First-principles data

With r2SCAN+rVV10, we obtain for a single Mn adatom at an A step (with a square microfacet) of Os(0001) a distance to the nearest Os atom (at the step's foot) of 2.61 Å, a Bader charge (at the step's foot) of 0.73 e and a magnitude of its Hirshfeld spin moment (at the step's foot) of 4.16 μB.